ScAgSn (P31m, trigonal), neutral missing Sn atom (VSn) (next to 6 Ag and 3 Sc), 27-atom supercell; DFT-LDA; density of states within about 0.4 eV of the Fermi level 0.415 states/eV per atom